[r2SCANh] tetragonal rubidium tetraperoxoniobate (space group I-42m, tetragonal): magnetization M = 0.00 μB/atom
[r2SCAN] rhombohedral Ba2SrTeO6 (space group R-3, rhombohedral): magnetization M = 0.00 μB/atom
[r2SCAN] tetragonal Fe2MnGa (space group P4/mmm, tetragonal): magnetization M = 2.04 μB/atom
[HSE06+D3] γ-diantimony trioxide: magnetization M = 0.00 μB/atom
[r2SCAN] cubic Pd7Cu (space group Fm-3m, cubic) (remark: the magnetic order is undecided): magnetization M = 0.22 μB/atom
[r2SCAN+rVV10] MgZnSi2P4 (space group I-4): magnetization M = 0.00 μB/atom
[r2SCAN+rVV10] tetragonal BiGa2Te4 (space group P4/nnc, tetragonal): magnetization M = 0.00 μB/atom
[r2SCAN] Ti2BN (space group Cmcm): magnetization M = 0.00 μB/atom
[rev-vdW-DF2] Y2N (space group R-3m): magnetization M = 0.00 μB/atom
[r2SCAN+rVV10] tetragonal In4Te (space group I4/m, tetragonal): magnetization M = 0.00 μB/atom
[r2SCAN] rhombohedral Co3Al4 (space group R-3m, rhombohedral) (remark: the magnetic order is undecided): magnetization M = 0.00 μB/atom
[LDA] V4AlSn (space group Cmmm): magnetization M = 0.00 μB/atom
[r2SCAN] tetragonal Fe2Al3 (space group I4/mmm, tetragonal): magnetization M = 0.00 μB/atom
[HSE06] tetragonal ZnBeO2 (space group I-42d, tetragonal): magnetization M = 0.00 μB/atom
[PBEsol] orthorhombic BaAu3Bi3 (space group Pmmn, orthorhombic): magnetization M = 0.00 μB/atom
[PBE0] BaMgO2 (space group P3121): magnetization M = 0.00 μB/atom